tetragonal Al<sub>4</sub>CuIr<sub>3</sub> (P4/mmm) by r2SCAN -> lattice parameter a 2.970 Å, c-axis lattice parameter 12.04 Å, crystal density 11.69 g/cm³, nearest-neighbor distance averaged over all atoms 2.579 Å, shortest interatomic distance 2.558 Å